Computed values

| Crystal | System | Method | Remark | Result |
|---|---|---|---|---|
| non-crystalline Ga2O3 | Ga atom (bonded to 4 O and 1 H; to 5 O without the defect; 1.93 Å from the defect) at an O vacancy with one H 2.9 Å away (charge -1; as H on metal; the missing O was bonded to 3 Ga; the metals nearest to the vacant site are Ga at 1.3 Å, Ga at 1.6 Å, Ga at 2.6 Å, Ga at 3.5 Å and Ga at 3.5 Å) | r2SCAN meta-GGA | such values missed their lab check; a learned potential made the glass; metals trap two of the electrons | nuclear quadrupole coupling constant C_Q of ⁷¹Ga -20.3 MHz; quadrupolar asymmetry 0.37 |
| non-crystalline Ga-Zn oxide of metal composition Ga:Zn = 2:1 | Ga atom (bonded to 4 O; 3.36 Å from the defect) at an O vacancy holding one H (charge +1; as H on metal; the missing O was bonded to 2 Ga and 1 Zn; nearest metals Ga at 2.1 Å, Zn at 2.4 Å, Ga at 2.5 Å, Ga at 2.6 Å and Zn at 3.2 Å) | LAK on r2SCAN geometries | such values missed their lab check; a learned potential made the glass | nuclear quadrupole coupling constant C_Q of ⁷¹Ga -14.2 MHz |
| non-crystalline In-Ga oxide of metal composition In:Ga = 3:1 | Ga atom (neighbours O at 1.82, 1.83, 1.83 and 1.94 Å; nearest metal In at 3.06 Å; 3.17 Å from the defect) at interstitial H (charge +1; as a hydroxyl; nearest metals Ga at 2.5 Å, In at 2.5 Å, Ga at 2.7 Å, In at 2.7 Å and Ga at 3.0 Å) | r2SCAN meta-GGA | such values missed their lab check; a learned potential made the glass; includes a lasting rearrangement of the glass | nuclear quadrupole coupling constant C_Q of ⁷¹Ga 26.2 MHz; quadrupolar asymmetry 0.06 |
| amorphous Ga-Zn oxide (Ga:Zn = 5:1) | Ga atom (bonded to 4 O; to 5 O without the defect; 2.23 Å from the defect) at an O vacancy (charge +2; the missing O was bonded to 3 Ga; nearest metals Ga at 1.6 Å, Ga at 2.2 Å, Ga at 2.6 Å, Ga at 3.3 Å and Ga at 3.4 Å) | HSE06 on r2SCAN geometries | such values missed their lab check; a learned potential made the glass; includes a lasting rearrangement of the glass | nuclear quadrupole coupling constant C_Q of ⁷¹Ga -20.3 MHz |
| a-InGaZnO4 cooled at a rate of 3 × 10¹² K/s | Ga atom (bonded to 5 O; 3.07 Å from the defect) at an O vacancy (charge +2; the missing O was bonded to 1 Ga and 2 Zn; nearest metals Zn at 2.1 Å, Ga at 2.1 Å, Zn at 2.9 Å, In at 2.9 Å and Ga at 3.1 Å) | HSE06 on r2SCAN geometries | such values missed their lab check; a learned potential made the glass; includes a lasting rearrangement of the glass | nuclear quadrupole coupling constant C_Q of ⁷¹Ga -15.9 MHz |
| non-crystalline In-Ga oxide of metal composition In:Ga = 1:5 | Ga atom (bonded to 5 O at 1.90 to 1.96 Å), sample 8, generated by quenching, no defect introduced | HSE06 on r2SCAN geometries | such values missed their lab check; a learned potential made the glass | nuclear quadrupole coupling constant C_Q of ⁷¹Ga 15.1 MHz |
| non-crystalline Ga-Zn oxide of metal composition Ga:Zn = 1:1 | Ga atom (bonded to 4 O at 1.84 to 1.91 Å) (the higher in coupling of 2 such), sample 8, generated by quenching, no defect introduced | HSE06 on r2SCAN geometries | such values missed their lab check; a learned potential made the glass | nuclear quadrupole coupling constant C_Q of ⁷¹Ga 10.5 MHz |
| amorphous In-Ga-Zn oxide (In:Ga:Zn = 5:1:6) | Ga atom (bonded to 4 O at 1.84 to 1.85 Å), defect-free, quenched sample 7 | HSE06 on r2SCAN geometries | such values missed their lab check; a learned potential made the glass | nuclear quadrupole coupling constant C_Q of ⁷¹Ga 14.2 MHz |
| non-crystalline In-Ga oxide of metal composition In:Ga = 1:2 | Ga atom (bonded to 4 O; 2.45 Å from the defect) at interstitial H (charge -1; as a hydroxyl; nearest metals Ga at 2.3 Å, Ga at 2.5 Å, Ga at 2.5 Å, Ga at 2.6 Å and In at 3.0 Å) | r2SCAN meta-GGA | such values missed their lab check; a learned potential made the glass; metals trap two of the electrons, and in HSE06 such forms are almost never as stable as charge +1; includes a lasting rearrangement of the glass; the sign means little, as η is near 1 | nuclear quadrupole coupling constant C_Q of ⁷¹Ga 24.4 MHz; quadrupolar asymmetry 0.93 |
| a-InGaZnO (In:Ga:Zn = 4:1:1) | Ga atom (bonded to 5 O at 1.87 to 2.07 Å), sample 6, generated by quenching, no defect introduced | HSE06 on r2SCAN geometries | such values missed their lab check; a learned potential made the glass | nuclear quadrupole coupling constant C_Q of ⁷¹Ga -18.3 MHz |
| a-InGaZnO (In:Ga:Zn = 1:4:1) | Ga atom (bonded to 4 O; 2.89 Å from the defect) at an O vacancy holding two H (charge 0; as two H on metals; the missing O was bonded to 1 In, 1 Ga and 1 Zn; nearest metals Ga at 1.7 Å, Zn at 2.1 Å, In at 2.3 Å, Ga at 3.3 Å and Ga at 3.7 Å) | r2SCAN meta-GGA | such values missed their lab check; a learned potential made the glass | nuclear quadrupole coupling constant C_Q of ⁷¹Ga 17.1 MHz; quadrupolar asymmetry 0.16 |
| a-InGaZnO (In:Ga:Zn = 2:3:1) | Ga atom (bonded to 4 O at 1.84 to 1.90 Å), sample 5, generated by quenching, no defect introduced | r2SCAN meta-GGA | such values missed their lab check; a learned potential made the glass | nuclear quadrupole coupling constant C_Q of ⁷¹Ga -15.1 MHz; quadrupolar asymmetry 0.85 |
| non-crystalline Ga-Zn oxide of metal composition Ga:Zn = 1:2 | Ga atom (bonded to 4 O; 3.52 Å from the defect) at an O vacancy with one H 4.0 Å away (charge -1; as H on metal; the missing O was bonded to 1 Ga and 2 Zn; the metals nearest to the vacant site are Zn at 1.4 Å, Zn at 1.7 Å, Ga at 2.1 Å, Ga at 3.1 Å and Zn at 3.2 Å) | HSE06 on r2SCAN geometries | such values missed their lab check; a learned potential made the glass; metals trap two of the electrons, and in HSE06 such forms are almost never as stable as charge +1 | nuclear quadrupole coupling constant C_Q of ⁷¹Ga 14.8 MHz |
| a-InGaZnO (In:Ga:Zn = 3:2:1) | Ga atom (bonded to 4 O; 3.76 Å from the defect) at an O vacancy holding one H (charge -1; as H on metal; the missing O was bonded to 2 In and 2 Ga; nearest metals Ga at 1.6 Å, In at 2.1 Å, Ga at 2.2 Å, In at 2.8 Å and Zn at 3.4 Å) | r2SCAN meta-GGA | such values missed their lab check; a learned potential made the glass; it may ionize in a larger cell; metals trap two of the electrons, and in HSE06 such forms are almost never as stable as charge +1 | nuclear quadrupole coupling constant C_Q of ⁷¹Ga 16.3 MHz; quadrupolar asymmetry 0.41 |
| a-InGaZnO (In:Ga:Zn = 3:1:1) | Ga atom (bonded to 4 O; 3.53 Å from the defect) at an O vacancy (charge 0; the missing O was bonded to 2 In and 1 Ga; nearest metals In at 1.4 Å, Ga at 1.8 Å, In at 2.9 Å, In at 3.3 Å and Zn at 3.5 Å) | r2SCAN meta-GGA | such values missed their lab check; a learned potential made the glass; includes a lasting rearrangement of the glass | nuclear quadrupole coupling constant C_Q of ⁷¹Ga -14.9 MHz; quadrupolar asymmetry 0.45 |
| a-InGaZnO (In:Ga:Zn = 1:3:2) | Ga atom (bonded to 4 O; 3.55 Å from the defect) at interstitial H (charge +1; as a hydroxyl; nearest metals Zn at 2.2 Å, Zn at 2.4 Å, In at 2.6 Å, Zn at 2.6 Å and Ga at 2.9 Å) | r2SCAN meta-GGA | such values missed their lab check; a learned potential made the glass | nuclear quadrupole coupling constant C_Q of ⁷¹Ga -13.4 MHz; quadrupolar asymmetry 0.89 |
| a-InGaZnO (In:Ga:Zn = 1:3:6) | Ga atom (bonded to 4 O; 2.75 Å from the defect) at interstitial H (charge +1; as a hydroxyl; nearest metals Zn at 2.3 Å, Zn at 2.4 Å, Zn at 2.5 Å, Ga at 2.8 Å and Zn at 2.8 Å) | LAK on r2SCAN geometries | such values missed their lab check; a learned potential made the glass | nuclear quadrupole coupling constant C_Q of ⁷¹Ga 20.6 MHz |
| a-InGaZnO (In:Ga:Zn = 1:2:1) | Ga atom (bonded to 4 O; 3.74 Å from the defect) at an O vacancy (charge +2; the missing O was bonded to 2 Ga and 1 Zn; nearest metals Ga at 2.5 Å, Zn at 2.7 Å, Ga at 2.7 Å, Ga at 2.9 Å and Ga at 3.1 Å) | r2SCAN meta-GGA | such values missed their lab check; a learned potential made the glass | nuclear quadrupole coupling constant C_Q of ⁷¹Ga -22.8 MHz; quadrupolar asymmetry 0.66 |
| a-InGaZnO (In:Ga:Zn = 2:1:2) | Ga atom (bonded to 4 O; 3.36 Å from the defect) at an O vacancy (charge 0; the missing O was bonded to 2 Ga and 1 Zn; nearest metals Ga at 1.3 Å, Zn at 1.9 Å, Ga at 2.7 Å, Zn at 2.8 Å and In at 3.4 Å) | HSE06 on r2SCAN geometries | such values missed their lab check; a learned potential made the glass; includes a lasting rearrangement of the glass | nuclear quadrupole coupling constant C_Q of ⁷¹Ga -19.5 MHz |
| amorphous In-Ga-Zn oxide (In:Ga:Zn = 2:1:3) | Ga atom (bonded to 4 O; 2.58 Å from the defect) at interstitial H (charge +1; as a hydroxyl; nearest metals In at 2.6 Å, Ga at 2.6 Å, In at 2.7 Å, In at 3.1 Å and In at 3.2 Å) | HSE06 on r2SCAN geometries | such values missed their lab check; a learned potential made the glass; includes a lasting rearrangement of the glass | nuclear quadrupole coupling constant C_Q of ⁷¹Ga 8.5 MHz |
| amorphous In-Ga oxide (In:Ga = 2:1) | Ga atom (bonded to 4 O; 2.44 Å from the defect) at an O vacancy (charge +2; the missing O was bonded to 2 In and 1 Ga; nearest metals In at 2.0 Å, In at 2.1 Å, Ga at 2.4 Å, In at 2.9 Å and Ga at 3.4 Å) | r2SCAN meta-GGA | such values missed their lab check; a learned potential made the glass; includes a lasting rearrangement of the glass | nuclear quadrupole coupling constant C_Q of ⁷¹Ga 17.5 MHz; quadrupolar asymmetry 0.76 |